## La6RuAu2O (space group P21/c)
r2SCAN results
size of the O NMR quadrupolar coupling C_Q: 0.466 MHz
max. NQR freq. (O): 0.140 MHz

## C4H14Cl4N2Sn (space group No. 14)
r2SCAN+rVV10 results
conduction-band effective mass: 4.10 m_e

## MnTi3V2P6O24 (space group No. 146)
r2SCAN+U results
density of states effective mass for electrons: 5.4 m_e
CB effective density of states at room temperature: 3.2e+20 cm^-3
splitting between the lowest CB and the next like-spin CB: 0.06 eV
opposite-spin CB edge relative to the overall CB minimum: 0.13 eV
m*_DOS,h: 20 m_e
effective valence band density of states (300 K): 2.3e+21 cm^-3

## Mg2LiK3Cl8 (space group No. 164)
r2SCAN + spin-orbit coupling results
hole-band spin splitting: 0.00 meV
valence-band spin-splitting coefficient α: 0.00 eV Å
conduction-band spin splitting: 0.00 meV
linear spin-splitting coefficient of the conduction band: 0.00 eV Å